[r2SCAN+rVV10] CaF2(111)/Ag(001) interface (remark: this method failed a lab check: a work of adhesion's change between two substrates): W_sep = 0.410 J/m^2, work of adhesion (lesser of the work of separation and twice the metal surface energy) = 0.406 J/m^2, angle of contact = 133 degrees
[r2SCAN+rVV10] K2SiF6(111)/GaSe(0001) [P6_3/mmc] stack: W_sep = 0.185 J/m^2, d_min (film–substrate) = 3.29 Å, interface dipole barrier = -0.174 eV
[r2SCAN+rVV10] Li(111)/Y2C(0001) stack: W_sep = 1.25 J/m^2, d_min (film–substrate) = 2.98 Å, junction contact potential = -1.13 eV
[r2SCAN+rVV10] NbGe2(0001)/Ag2SO4(001) stack (remark: this method failed a lab check: work of separation): W_sep = 1.45 J/m^2
[r2SCAN+rVV10] Pnma GeSe(001) on P-1 HfZrO4(001) [baddeleyite (001)]: W_sep = 0.493 J/m^2, d_min (film–substrate) = 2.01 Å, interface dipole barrier = -0.00631 eV
[r2SCAN+rVV10] In(110)/Hf5Si3(0001) stack, lattice match 4: W_sep = 2.49 J/m^2, d_min (film–substrate) = 2.72 Å, junction contact potential = 0.950 eV
[r2SCAN+rVV10] Zr2Ni(110)/HfTe2(0001) stack: W_sep = 1.79 J/m^2, d_min (film–substrate) = 2.81 Å, junction contact potential = -1.37 eV
[r2SCAN+rVV10] hexagonal CdS(10-10)/Ag2GeS3(110) stack, lattice match 3: W_sep = 0.537 J/m^2, d_min (film–substrate) = 2.29 Å, interface dipole barrier = -0.181 eV